Formula & Space group & System & Theory & Remark & Uniaxial stress, positive in tension [GPa] \\
\hline
L12 Cu$_3$Pt & - & uniaxially strained by +2.4% along [001], zero transverse strain & LDA & doubtful & 6.335 \\
alpha-MgH2 & P42/mnm & -0.5% uniaxial strain along [110] & PBEsol & doubtful & -0.568 \\
wurtzite ZnO & P63mc & -2% uniaxial strain along [0001] & LDA+U & doubtful & -2.595 \\
zinc-blende ZnS & F-43m & -0.75% uniaxial strain along [111] & PBEsol & doubtful & -1.074 \\
half-Heusler NiTiSi & - & uniaxial strain ε = +1.2% along [001] & LDA & doubtful & 2.826 \\